- Cs2Np2Se5 (No. 64): r2SCAN+rVV10 net magnetic moment μ 0.67 μB per atom
- TaFe4Ru (No. 216): DFT (r2SCAN) net magnetic moment μ 1.83 μB per atom
- ordered YTa0.5Nb0.5Si (No. 115): DFT (r2SCAN) net magnetic moment μ 0.22 μB per atom
- Li2V2(PO4)3 (No. 14): r2SCAN+U net magnetic moment μ 0.16 μB per atom